{"formula": "fcc Cu Σ3(111)[1-10] symmetrical tilt grain boundary with Nb solute", "case": "areal solute density 1/0.66 nm⁻²", "xc": "RPBE", "remark": "the same calculation in r2SCAN missed its lab check", "lowest segregation energy, referenced to a substitutional site in bulk Cu (negative values favour segregation) [eV]": -0.03}
{"formula": "Ga at the Cu(111)/TaN(0001) coincidence interface with Ta-terminated WC-type TaN", "case": "preferred interstitial site, one solute in every 0.66 nm², 4:3 surface cells coincident, 30° twist, TaN lattice strained by -0.6% and -0.6%", "xc": "r²SCAN", "remark": "not checked against measurements; an idealized interface, with no sites tried inside the TaN", "energy of the segregated solute minus that of the solute on a substitutional site in bulk Cu [eV]": 0.63}